formula & symmetry & case & functional & result \\
\hline
VMnRuPt & Pmmm & 99Ru Mössbauer spectrum & DFT (r2SCAN) & isomeric shift of ruthenium referred to Ru metal -0.13 mm/s; Ru quadrupole coupling constant -0.42 mm/s; principal component of the electric field gradient at the ruthenium site -5.37 ×10²¹ V/m²; η$_{Q}$(Ru) 0.58 \\
IrFeTi₂Sb₂ & #160 & - & DFT (r2SCAN) & real permittivity ε′ at 633 nm 18; imaginary part of the dielectric constant at a wavelength of 633 nm 13 \\
Ba$_{3}$Pd$_{7}$Sn$_{2}$ & R$\bar{3}$m & - & DFT (r2SCAN) & nearest-neighbour bond length d(Pd–Sn) 2.67 angstrom; shortest Pd–Pd bond length 2.83 angstrom; nearest-neighbour bond length d(Ba–Pd) 3.37 angstrom; nearest-neighbour bond length d(Ba–Sn) 3.42 angstrom \\
Mg4ZrN4 & P-1 & - & DFT (r2SCAN) & elastic stiffness C45 22.4 GPa; elastic stiffness C46 5.0 GPa; elastic stiffness C56 0.0 GPa \\
SrAg$_{9}$Zn$_{2}$ & I4$_{1}$/amd & - & DFT (r2SCAN) & principal component of the electric field gradient at the zinc site 1.67 ×10²¹ V/m²; η$_{Q}$(Zn) 0.98; Zn quadrupolar coupling magnitude 4.93 MHz; highest pure quadrupole resonance frequency of zinc 1.31 MHz \\
Li4MnRhO6 & C2 & - & hybrid DFT (HSE06) & calculated bandgap 1.70 eV \\
BaCu$_{4}$Se$_{4}$ & I4/m & - & DFT (r2SCAN) & real permittivity ε′ at 633 nm 4.7; imaginary part of the dielectric constant at a wavelength of 633 nm 1.1 \\
Pd3Ag2Au4 & C2/m & - & DFT (r2SCAN) & plasma frequency ω$_{p}$ 5.70 eV; r.m.s. Fermi speed 8.44 ×10⁵ m/s; interconnect figure of merit ρλ 13.5 ×10⁻¹⁶ Ω m²; minimum plasma frequency 5.23 eV; max. plasma freq. 6.15 eV; ρλ product along the best axis 12.5 ×10⁻¹⁶ Ω m² \\
ScTa$_{2}$C$_{2}$ & C2/c & - & DFT (r2SCAN) & density of states at the Fermi level with spin-orbit coupling 0.34 per eV per atom; cohesive energy with SOC 7.53 eV atom⁻¹ \\
Mg$_{6}$Pd$_{5}$Sn & Immm & - & DFT (r2SCAN) & unscreened Drude plasma energy 6.18 eV; unscreened plasma energy (minimum over polarisation directions) 5.69 eV; position of the lowest plasmon resonance 13.87 eV; LSPR quality factor −ε′/ε″ (λ = 633 nm) 1.1; percentage of solar radiation absorbed by an opaque slab 24 %; fraction of daylight transmitted by a 10-nm-thick film 35 % \\
GdNi$_{2}$Si$_{2}$ & I4/mmm & - & DFT (r2SCAN) & per-atom electron population of the occupied Gd(5d) states 2.4; barycentre of the filled part of the Gd 5d band referenced to the Fermi energy -2.94 eV; per-atom electron population of the occupied Gd(4f) states 7.0; barycentre of the filled part of the Gd 4f band referenced to the Fermi energy -4.87 eV; per-atom electron population of the occupied Ni(3d) states 8.9; barycentre of the filled part of the Ni 3d band referenced to the Fermi energy -2.32 eV \\
Sc2Mn2C3 & C2/m & - & DFT (r2SCAN) & slope of ln(magnetic moment) vs. ln(volume) 2.58; bulk modulus under hydrostatic loading 152 GPa \\
Y2PdAgGa4 & Amm2 & - & DFT (r2SCAN) & plasma frequency ω$_{p}$ 3.38 eV; r.m.s. Fermi speed 5.74 ×10⁵ m/s; interconnect figure of merit ρλ 26.8 ×10⁻¹⁶ Ω m²; minimum plasma frequency 2.85 eV; max. plasma freq. 3.64 eV; ρλ product along the best axis 23.5 ×10⁻¹⁶ Ω m² \\
CsErZnSe$_{3}$ & Cmcm & - & r2SCAN+rVV10 & normalized first moment of the occupied Se 4p projected density of states about the VBM -1.85 eV \\
TaMoCo4 & P-3m1 & - & DFT (r2SCAN) & average QTAIM atomic volume of Ta 14.3 Å^3; average QTAIM atomic volume of Mo 14.9 Å^3; average QTAIM atomic volume of Co 11.6 Å^3 \\
Ce(HSO$_{4}$)$_{3}$ & P6$_{3}$ & - & r2SCAN+U & energy above the convex hull 0.0 meV per atom; density 3.15 g/cm³ \\